Calculated properties

Compound, Space group, Theory, Remark, Result
GaAl4P5, No. 44, r2SCAN meta-GGA, -, energy offset between the first and second valence bands 0.00 eV
Sn2SiSe4, No. 14, r²SCAN+rVV10, -, "n-type DOS effective mass 0.95 m_0; 300 K effective density of conduction-band states NC 2.3e+19 cm^-3; energy of the next conduction band above the lowest one 0.09 eV; mh 0.56 m_0; m*_DOS,h 0.60 m_0; effective density of states for holes at T = 300 K 1.2e+19 cm^-3"
TaP2O7, P21, r2SCAN meta-GGA, -, electron mass 18° off the a-axis 1.5 m_0; electron effective mass along b 4.9 m_0; me* at 18° from the ab-plane normal 12 m_0
C7H3OClF2, P-1, r²SCAN+rVV10, -, C24 2.2 GPa; C25 0.2 GPa; C26 0.3 GPa; C34 -7.3 GPa; C35 -1.7 GPa; C36 0.4 GPa
Rb2Mg5Pb3, No. 139, r2SCAN meta-GGA, -, formation energy per atom -0.23 eV per atom
Ba3ScP3, No. 14, r²SCAN+rVV10, -, slope of Eg versus pressure -17.2 meV/GPa; theoretical slope of Eg versus the natural logarithm of volume 0.67 eV; theoretical dE_g^dir/d ln V 0.71 eV; bulk modulus of elasticity 39.1 GPa
Cu2FeAl, No. 123, r2SCAN meta-GGA, -, ε2 at 3 eV excluding the intraband (Drude) term 9.8; ε2 at 5 eV excluding the intraband (Drude) term 8.3
Co3ZnAl4, No. 123, r2SCAN meta-GGA, -, C11 236 GPa; C12 110 GPa; C13 109 GPa; C33 205 GPa; C44 125 GPa; C66 130 GPa
Ni2PdPtSn2, P4mm, HSE06 hybrid DFT, -, theoretical band-gap energy 0.00 eV
BaCaAg2, No. 123, r2SCAN meta-GGA, "metallic, and in good metals electrons carry most of the heat", bulk/shear modulus ratio 2.23; longitudinal acoustic velocity 2.98 km s⁻¹; S-wave velocity VS 1.58 km s⁻¹; Debye velocity 1.76 km s⁻¹; ΘD 170 K; minimum phonon thermal conductivity 0.36 W m⁻¹ K⁻¹
AgGeIrO6, C2/c, r2SCAN meta-GGA, -, mean atoms-in-molecules (AIM) basin volume for Ag 14.9 Å^3; mean atoms-in-molecules (AIM) basin volume for Ge 6.2 Å^3; mean atoms-in-molecules (AIM) basin volume for Ir 10.7 Å^3; mean atoms-in-molecules (AIM) basin volume for O 12.0 Å^3
Sr3Al3NbSi2O14, No. 150, r2SCAN meta-GGA, -, per-atom electron population of the occupied Al(3p) states 0.7; normalized first moment of the occupied Al 3p projected density of states about the VBM -3.37 eV; per-atom electron population of the occupied Nb(4d) states 2.5; normalized first moment of the occupied Nb 4d projected density of states about the VBM -3.37 eV; per-atom electron population of the occupied Si(3p) states 0.9; normalized first moment of the occupied Si 3p projected density of states about the VBM -3.87 eV